r2SCAN gives N on O's site next to Si on Al's site in α-Al2O3 (R-3c) (charge -2, C1 symmetry, local vibrational mode: the only one, shared by the defect's N and Si) a fraction of the mode's kinetic energy localized on the defect's N atom of 0.66, a fraction of the mode's kinetic energy localized on the defect's Si atom of 0.22 and an inclination to the c axis of the motion of the nitrogen atom in the defect of 67 °.
HSE06 predicts that an O vacancy with added F near the interface of SiO2 on the polar faces of 4H-SiC (model 3) (d = 0.8 Å into a-SiO2 from interface 1, 4H-SiC(0001) Si face / a-SiO2) (remark: one site in one model; its depth differs with its charge) has a net spin magnetic moment in charge state +1 of 0.00 Bohr magnetons, a closest-neighbor bond length of the F atom, to Si, charge state +1 of 1.564 angstrom and an IAO partial charge on F (charge state +1) of -0.53 e.
LDA on r²SCAN+rVV10 geometries gives a free-standing (-111) film of 6 cation layers cut from monoclinic (P21/c) Hf0.5Zr0.5O2 (Hf and Zr in alternate planes, bare, doped with 2 Ga for Hf and 1 O vacancy per 44 Å² cell, dopants in the second cation layer) (remark: not checked against measurements; includes a move of the O vacancy to the surface) a Ga solution energy with β-Ga2O3 as the Ga source and monoclinic HfO2 as the sink of 0.942 eV per Ga and a change in E_vac(dopant side) − E_vac(far side) due to doping of -0.05 eV.
RPBE//rev-vdW-DF2 gives adsorbed SiH3SiH2SiH2 on the mixed Ru/Si-terminated (110) surface of CsCl-type RuSi with a precoverage of 14.4 Si atoms per nm² (periodic surface cell of 0.97 square nanometres) (remark: the same calculation in rev-vdW-DF2 missed its lab check on clean surfaces; the surface itself rearranges) a formation energy referenced to gas-phase SiH4 and H2 of 0.25 eV.
HISS gives a Si dangling bond (backed by one Ge, one O and one Si) with added OH near the interface of HfO2/SiO2 on Si0.5Ge0.5(001) strained to Si (0.4 Å into the Si0.5Ge0.5 from interface 4, the lower (001) face of Si0.5Ge0.5 against SiO2) (remark: one site in one model; the site was built around H, so may be tight; a lower structure may be missing; not checked against measurements) a binding energy with respect to a gas-phase OH radical, positive when bound, with charge q = 0 before and after of 5.27 eV, a binding energy of OH (positive for bound) referenced to the free OH radical, E_F at the valence-band maximum of Si0.5Ge0.5 of 5.27 eV, a passivation energy relative to a free OH radical (positive for binding), mid-gap Fermi level in Si0.5Ge0.5 of 5.27 eV and an E_bind (> 0 for bound) with respect to free OH•, E_F at CBM(Si0.5Ge0.5) of 5.12 eV.
r²SCAN+rVV10//rev-vdW-DF2 predicts that the reaction SiH4* + F* → SiH3* + HF* on Si-terminated C54-TiSi2(111) precovered with 15.4 F per nm² (periodic surface cell of 1.36 square nanometres) (remark: the same calculation in rev-vdW-DF2 missed its lab check on clean surfaces' barriers; the surface itself rearranges; the layer rearranges into a lower form than its reference; the layer has a lower arrangement that the search missed; may include a further rebuilding of the surface; the products may have a lower form, or attract; a lower path may have been missed; the top lies below the separated reactants or products) has a transition-state energy relative to the separately adsorbed products of -0.26 eV.
r2SCAN gives vacancy-assisted Cd migration in hafnium nitride (Fm-3m, No. 225) (N-substitutional, in a pair with V_N, rich limits at Δμ_i = 0 or zero vacancy formation energy, whichever is reached first, without other compounds) (remark: this method missed its lab check; diffusion in real samples may be far faster) a Q with thermal equilibrium vacancies (Hf-rich limit) of 2.91 eV and a Q with thermal equilibrium vacancies (N-rich limit) of 3.80 eV.
LAK on r²SCAN geometries predicts that bulk AlSb (F-43m) in which O substitutes for 6.25% of the Sb (N_O = 1.1×10²¹ cm⁻³) (dopants neutral and periodically arranged, cell fixed at undoped r2SCAN+rVV10, Wyckoff site symmetry 3m, no SOC) (remark: not checked against measurements) has an atom-projected weight of O at the conduction band edge E_C of 0.5 % and an E_c(minority spin) − E_c(majority spin) of 0.050 eV.